First-principles data

SiO₂(101) (α-cristobalite, 4.9 single silanols/nm²), band of the C-H stretch of CH3 bonded to N (mixed with the antisymmetric C-H stretch of CH3 bonded to N; the higher in wavenumber of 2 such; one mode per cell) at the reacting site after the step La-O-H* + Hf(NMe2)4 → La-O-Hf(NMe2)3* + HNMe2 (earlier: LaCp3 binds at O-H and loses Cp as CpH, then H2O replaces the grafted group's Cp with OH, releasing CpH (twice)), 1.6 nm² cell
functional: r²SCAN+rVV10
remark: not checked against measurements; other bonds also changed, which the equation doesn't show; the product may have lower forms
IIR per cell (E ⊥ surface): 50 km/mol